[RPBE//rev-vdW-DF2] CH2* → CH* + H* on Ir(111) already carrying 5.8 × 10¹⁴ I adatoms/cm², 1.03 nm² cell (remark: not checked against measurements; an adsorbed state may be short-lived): ΔE of reaction with adsorbates at infinite separation = -0.60 eV
[DFT (r2SCAN)] amorphous In-Ga-Zn oxide (In:Ga:Zn = 3:1:1), O atom (bonded to 4 In; 3.59 Å from the defect) at an O vacancy (charge +2; the missing O was bonded to 2 In and 2 Zn; nearest metals In at 2.2 Å, In at 2.3 Å, Zn at 2.4 Å, Zn at 2.8 Å and Zn at 3.0 Å) (remark: not checked against measurements; a learned potential made the glass; without the cell's charged background, about 0.2 eV higher per unit of positive charge; with the core hole its sign may differ): O 1s XPS binding energy shift (initial-state approximation) referenced to the mean of all O sites in the defect-free film = 0.26 eV, ΔE_B(O 1s, initial state) with respect to the same site in the defect-free cell = -0.01 eV